## diamond cubic Si (space group Fd-3m), interstitial Zr, charge 0, spin 1, about C3v symmetry, nucleus: Zr with 10 Si at 2.48 to 2.83 Å, part of the defect and with the most spin
DD-PBE0 on HSE06 geometries results
remark: the ground state is unsure; not fully relaxed
Voronoi spin population of the atom: 0.490 electrons

## α-quartz SiO2, (Cu_i–C_Si) defect complex, charge +2, spin 1/2, about C1 symmetry, nucleus: Si with 4 O at 1.59 to 1.68 Å and 1 Cu at 2.61 Å, 2.61 Å from the atom with the most spin
PBEsol on HSE06 geometries results
Voronoi spin population of the atom: 0.000 electrons

## β-SiC, (H_i–v_C) defect complex, 3C polytype, charge 0, spin 1/2, about C2v symmetry, nucleus: Si with 4 C at 1.87 to 1.89 Å, 3.0 Å from the atom with the most spin, mean of 4 alike
PBEsol on HSE06 geometries results
remark: another electronic state than HSE06's
Voronoi spin population of the atom: 0.007 electrons

## monoclinic HfO2 (space group P21/c, No. 14), point defect F_O, charge 0, spin 1/2, on the O site with 3 Hf at a mean 2.08 Å, about C1 symmetry, nucleus: Hf with 7 O at 2.04 to 2.25 Å, 3.53 Å from the atom with the most spin
r2SCAN on HSE06 geometries results
Voronoi spin population of the atom: 0.013 electrons